* Zr2GeSiO8 (I-4): rSCAN calculated bandgap energy 4.70 eV